{"formula": "monoclinic HfO2", "sg": "P21/c", "case": "Zr on Hf's site next to interstitial O, charge -2", "xc": "r2SCAN meta-GGA", "Bader partial charge q on one oxygen atom lying 1.0 Å from the defect center [e]": -1.27, "Bader partial charge q on one oxygen atom lying 2.0 Å from the defect center [e]": -1.28, "Bader partial charge q on one oxygen atom lying 2.1 Å from the defect center [e]": -1.28, "Bader partial charge q on one oxygen atom lying 2.4 Å from the defect center [e]": -1.37, "Bader partial charge q on one oxygen atom lying 2.6 Å from the defect center [e]": -1.30, "Bader partial charge q on one hafnium atom lying 2.6 Å from the defect center [e]": 2.62}
{"formula": "amorphous phase of In-Ga-Zn-O with 1:1:4 cation stoichiometry", "case": "O atom (bonded to 4 Zn; 3.63 Å from the defect) at an O vacancy holding two H (charge 0; as two H on metals; the missing O was bonded to 4 Zn; nearest metals Zn at 1.9 Å, Zn at 2.0 Å, Zn at 2.1 Å, Zn at 2.1 Å and Zn at 3.7 Å)", "xc": "HSE06 on r²SCAN geometries", "remark": "such values missed their lab check; a learned potential made the glass; includes a lasting rearrangement of the glass", "C_Q(¹⁷O) [MHz]": 0.64}
{"formula": "the second intermediate in the aqueous cleavage of the In-Sb bond of In(OH)2(H2O)-SbH2 (a cluster model of InSb) by H3PO4", "case": "3 further explicit waters, etchant at 1 mol/L, a path on which the metal first binds the new group; at this point: with the bond whole and a new group other than water on the metal", "xc": "B3LYP-D4/C-PCM", "d(In–Sb) for the bond to the leaving group [Å]": 2.961}
{"formula": "gadolinium-doped wurtzite AlN (16.7% of cation sites)", "case": "(0001) layer under equibiaxial strain of +2%, one Al40Gd8N48 special quasi-random cell, domain-wall-free polarity inversion through the h-BN-like layered structure", "xc": "r2SCAN meta-GGA", "ferroelectric polarization Ps along c, half of the total reversal 2P_s [μC/cm2]": 111.5}
{"formula": "gas-phase ion-pair formation e⁻ + Mo(NtBu)2Me2 → Mo(NtBu)2Me⁺ + CH3⁻ + e⁻", "xc": "B2GP-PLYP-D3(BJ)//ωB97X-D3(BJ)", "remark": "not checked against measurements", "thermodynamic threshold (T = 0 K) [eV]": 9.21}
{"formula": "HF2⁻-mediated Si–O bond scission in the SiO2 model cluster Si(OH)F2-OSiH3 in water", "case": "4 extra explicit H2O, [etchant] = 1 M, associative pathway", "xc": "ωB97M-V/C-PCM//B3LYP-D4", "remark": "this method missed its lab check", "free energy of the Si–O bond-breaking transition state TS4 relative to the isolated reactants at 25 °C [kJ/mol]": 1.4, "free energy of the product complex with respect to the isolated reactants at 25 °C [kJ/mol]": -19.0}
{"formula": "B1 magnesium oxide", "case": "Er_Mg center", "xc": "HSE06 hybrid DFT", "remark": "a further charge may be stable; this method missed its lab check", "most positive stable charge [e]": 1, "lowest stable charge state [e]": 0.00}
{"formula": "α-cristobalite SiO2(101) surface with 4.9 single silanols/nm²", "case": "etch step (*O)3Si(CF3) + HF(g) → (*O)3SiF + CHF3(g) (HF replacing CF3), cell area 1.63 nm²", "xc": "HSE06-D3(BJ)//r²SCAN+rVV10 with a CCSD(T) cluster correction", "remark": "not checked against measurements", "adsorption energy ΔE_ads of the unreacted species (more negative = more strongly bound) [eV]": -0.66, "energy of the separated products relative to the separated reactants [eV]": -1.90, "reaction energy ΔEr (free reactants to adsorbed products, desorption excluded) [eV]": -2.14, "desorption energy of the gas-phase product [eV]": 0.24}
{"formula": "reaction 1/2 [RhCl(PF3)2]2(g) + 3/2 Al(C2H5)3(g) → RhAl(s) + 1/2 Al(C2H5)Cl2(g) + 2 PF3(g) + 2 C2H4(g) + 2 C2H6(g)", "xc": "ωB97M-V with measured sublimation enthalpies and rev-vdW-DF2's formation energy of the solid", "remark": "this method missed its lab check", "reaction enthalpy ΔH at T = 298 K [eV]": -2.31}
{"formula": "monoclinic gallium oxide", "case": "C_O-Ga_i complex, charge state +1, 3-fold coordinated O site and 4-fold coordinated Ga site, C1 symmetry but close to Cs", "xc": "r2SCAN meta-GGA", "average C–Ga bond length over 2 bonds to the defect C [Å]": 1.850, "total spin magnetic moment [Bohr magnetons]": 0}
{"formula": "gas-phase reaction Mo(cyclo[CH2CHCHCHCHCHCH])(CO)2 + Si(OH)2(OSiH3)2 → MoH(cyclo[CH2CHCHCHCHCHCH])(OSi(OH)(OSiH3)2)(CO)2", "case": "second reactant: a molecular model of a geminal silanol; surface modeled: silica", "xc": "transition-state theory with Eckart tunneling on r²SCAN-D4//ωB97X-D3(BJ)", "remark": "not checked against measurements; overstated, as the saddle lies below the reactants", "log10 k_HPL at 100 °C (k in cm³/molecule/s)": -13.5, "log10 k_HPL at 200 °C (k in cm³/molecule/s)": -14.3, "log10 k_HPL at 300 °C (k in cm³/molecule/s)": -14.7, "log10 k_HPL at 400 °C (k in cm³/molecule/s)": -15.0}
{"formula": "gas-phase dissociative ionization e⁻ + Al(CH2Ph)Cl2 → AlCl2⁺ + CH2Ph + 2 e⁻", "xc": "B2GP-PLYP-D3(BJ)//ωB97X-D3(BJ)", "remark": "not checked against measurements; spin-contaminated", "thermodynamic threshold (T = 0 K) [eV]": 10.94}
{"formula": "the gas-phase dissociative ionization e⁻ + Si(tBu)Cl2 → Si(tBu)Cl + Cl⁺ + 2 e⁻", "xc": "PBE0-D3(BJ)//ωB97X-D3(BJ)", "remark": "not checked against measurements", "thermodynamic threshold (T = 0 K) [eV]": 16.58}
{"formula": "yttrium-doped wurtzite GaN (33.3% of cation sites)", "case": "(0001) layer under equibiaxial strain of -1%, one Ga32Y16N48 special quasi-random cell, domain-wall-free polarity inversion through the h-BN-like layered structure", "xc": "r²SCAN+rVV10", "remark": "not checked against measurements", "energy barrier for polarization reversal [meV per formula unit]": 368.0, "ΔE(reversed − initial), same dopant site occupancy [meV per formula unit]": 0.7}
{"formula": "clean TiN(100) vs. a-SiO2 with 4.1 OH/nm²", "case": "initial uptake of MoCl5 after the inhibitor CF3COOH (100 Pa; a layer with a one-molecule gap in each cell wherever it stays), precursor pressure of 10 Pa", "xc": "transition-state theory on rev-vdW-DF2//r²SCAN+rVV10 (no better than guessing on published processes)", "remark": "this method missed its lab check on sticking probabilities; first steps on ideal surfaces, not a film's selectivity; one patch of a glass that a learned potential made; the limits are for a further step that takes 1 s or no time; the slab has a lower form; this approach missed its lab check on selectivity; uptake on TiN(100) is rough", "lower end of the estimated range of log10 of the TiN(100) versus SiO2 uptake-rate ratio at 250 °C": -10.0, "lower end of the estimated range of log10 of the TiN(100) versus SiO2 uptake-rate ratio at 400 °C": -11.0, "lower end of the estimated range of log10 of the TiN(100) versus SiO2 uptake-rate ratio at 550 °C": -11.6, "upper estimate of the log10 relative uptake rate, TiN (100) versus SiO2, at 250 °C": 1.8, "upper estimate of the log10 relative uptake rate, TiN (100) versus SiO2, at 400 °C": 1.6, "upper estimate of the log10 relative uptake rate, TiN (100) versus SiO2, at 550 °C": 1.2}
{"formula": "an O vacancy near the interface of amorphous HfO2 on amorphous InGaZn4O7", "case": "2.7 Å into the amorphous InGaZn4O7 from interface 1, total charge 0, reaction: the O vacancy + H2 → 2 H on its cations", "xc": "r²SCAN+rVV10", "remark": "one path at one site in one model; may include a change elsewhere in the stack; not checked against measurements", "final-state energy, EFS, with the bare neutral site and H2 in the gas phase as the energy zero [eV]": 0.57}
{"formula": "the reaction CF4* → CF3* + F* on Cu(111)", "xc": "rev-vdW-DF2", "remark": "this method missed its lab check", "transition-state energy relative to the adsorbed reactant [eV]": 1.81, "transition-state energy referenced to the vapour-phase reactant [eV]": 1.68}
{"formula": "β-silicon nitride", "sg": "P63/m", "case": "As_Si center, charge 0, spin 1/2, about Cs symmetry, nucleus: Si with 4 N at 1.73 Å, 3.13 Å from the atom with the most spin", "xc": "PBEsol on HSE06 geometries", "remark": "this charge is never the stable one; the isotropic part lacks core polarization", "²⁹Si isotropic hyperfine coupling constant [MHz]": -18.1, "anisotropic ²⁹Si hyperfine constant b (A∥ = a + 2b) [MHz]": -1.38}
{"formula": "Si vacancy on Si-terminated fluorite NiSi2(311)", "case": "bulk-terminated, minimum-surface-energy termination", "xc": "r2SCAN meta-GGA", "remark": "not checked against measurements; which defect holds an off-stoichiometry is unsure; a lower form of the defect may exist; this ideal face wouldn't be stable in equilibrium", "ΔEf^eff vs. stoichiometric bulk at 300 °C [eV]": 0.05}
{"formula": "the gas-phase ion-pair formation e⁻ + AlH3(OH2) → AlH3⁻ + H2O⁺ + e⁻", "xc": "CCSD(T)//ωB97X-D3(BJ)", "remark": "not checked against measurements", "thermodynamic threshold (T = 0 K) [eV]": 12.92}
{"formula": "Zn + Ba system (two neutral atoms in free space)", "case": "lowest-lying state found, central collision (b = 0), energy in the centre-of-mass frame", "xc": "scalar-relativistic ωB97M-V", "remark": "not checked against measurements", "minimum approach distance at an energy of 1 eV [Å]": 2.780, "minimum approach distance at an energy of 3 eV [Å]": 2.243, "minimum approach distance at an energy of 10 eV [Å]": 1.786, "minimum approach distance at an energy of 30 eV [Å]": 1.453, "minimum approach distance at an energy of 100 eV [Å]": 1.133, "minimum approach distance at an energy of 300 eV [Å]": 0.888}
{"formula": "orthorhombic Hf0.5Zr0.5O2 between TiN(111) electrodes with 5.6 more O per nm²", "case": "added O atom (bonded to 4 Ti at 1.91 to 2.00 Å; 2.6 Å into the electrode from the electrode's outer plane that the polarization points towards) at interstitial O (2.6 Å into the electrode from the electrode's outer plane that the polarization points towards) in a stack", "xc": "LAK ΔSCF on r²SCAN geometries", "remark": "atoms' shifts narrowly missed their lab check; one small model of the interface; the oxide has a head-to-head domain wall", "XPS binding energy of O 1s with respect to the Fermi level, calibrated to a single experimental line [eV]": 530.06}
{"formula": "wurtzite aluminum nitride", "sg": "P63mc", "case": "Ge_Al-H_i complex, most favourable atomic arrangement for each defect charge", "xc": "r2SCAN meta-GGA", "remark": "not checked against measurements", "relaxation volume in charge state 0 [Å^3]": 4.0, "dE_f/dε for biaxial strain in the (001) plane, tension positive, q = 0 [meV/%]": -10, "rate of change of the formation energy with uniaxial-stress tensile strain along [100], q = 0, lowest value over orientations [meV/%]": -7, "strain derivative of the defect formation energy for uniaxial stress along [100] (tensile strain positive), charge state 0, maximum over defect orientations [meV/%]": -2}
{"formula": "Au adatom on free-standing 1L 1H-TaS2 with one top-face S atom exchanged for O", "case": "adsorbed from below", "xc": "rev-vdW-DF2", "remark": "the same calculation in r2SCAN+rVV10 missed its lab check", "height above the mid-plane of the sheet [Å]": -2.96}
{"formula": "[VF(H2O)5]²⁺(aq)", "case": "geometry: octahedral, multiplicity: 3", "xc": "B3LYP-D4/C-PCM with no outer waters", "maximum harmonic vibrational wavenumber [1/cm]": 3806}
{"formula": "non-crystalline In-Ga oxide of metal composition In:Ga = 1:5", "case": "Ga atom (bonded to 4 O; 2.64 Å from the defect) at an O vacancy holding two H (charge +2; as one H on metal and a hydroxyl; the missing O was bonded to 3 Ga; nearest metals Ga at 2.0 Å, Ga at 2.2 Å, Ga at 2.6 Å, Ga at 3.2 Å and Ga at 3.4 Å)", "xc": "HSE06 on r²SCAN geometries", "remark": "such values missed their lab check; a learned potential made the glass", "⁷¹Ga quadrupole coupling constant (C_Q) [MHz]": 15.5}
{"formula": "CH3CC(O)CCHCHC adsorbed on the Ir (111) facet", "xc": "RPBE//rev-vdW-DF2", "remark": "the same calculation in rev-vdW-DF2 missed its lab check", "formation energy E_f with respect to gaseous CH4, H2O and H2 [eV]": 9.81}
{"formula": "the reaction CHCHC(C)O* + O* → CCHC(C)O* + OH* on Ru(10-15)", "xc": "r²SCAN+rVV10//rev-vdW-DF2", "remark": "the same calculation in rev-vdW-DF2 missed its lab check", "energy barrier measured from the isolated adsorbed reactants [eV]": 1.36}
{"formula": "cubic gallium arsenide", "case": "Re_Ga center, total magnetic moment 1 μB for q = +1 and 0 μB for q = 0", "xc": "r2SCAN meta-GGA", "remark": "such values missed their lab check", "lattice relaxation energy in charge state +1, starting from the relaxed structure of charge state 0 [eV]": 0.06, "electron–phonon coupling strength (Huang–Rhys factor) in charge state +1, from the geometry of charge state 0": 2.7, "accepting-mode phonon energy ħΩ for charge state +1, along the +1/0 configuration coordinate [meV]": 20, "lattice relaxation energy in charge state 0, starting from the relaxed structure of charge state +1 [eV]": 0.06, "electron–phonon coupling strength (Huang–Rhys factor) in charge state 0, from the geometry of charge state +1": 2.7, "accepting-mode phonon energy ħΩ for charge state 0, along the +1/0 configuration coordinate [meV]": 21}
{"formula": "gas-phase reaction AlH2(NEtMe) → AlH(NEtMe) + H", "xc": "PBE0-D3(BJ)", "remark": "not checked against measurements", "BDE at 298 K [kJ/mol]": 336.4, "ΔS_rxn at 298 K and 1 bar [J/(mol K)]": 108}
{"formula": "K + Re system (two neutral atoms in free space)", "case": "lowest-energy electronic solution found, vs. two non-interacting atoms", "xc": "scalar-relativistic LDA", "remark": "not checked against measurements; lacks spin-orbit coupling, which matters here", "potential energy of interaction with the atoms 2.8 Å apart [eV]": -0.809}
{"formula": "aqueous oxidation of the Si-H bond of Si(OH)-H on an edge of a ten-atom cage cut from silicon and capped with H, as on a (100) face (a cluster model of silicon) by H2O2", "case": "explicit solvation by 3 extra waters, 1 molar etchant, oxidation in more than one elementary step", "xc": "ωB97M-V/C-PCM//B3LYP-D4", "remark": "this method missed its lab check; the change with temperature is unreliable", "lg(k/s⁻¹) per bond from Eyring theory at 80 °C and c(etchant) = 1 mol/L": -7.7}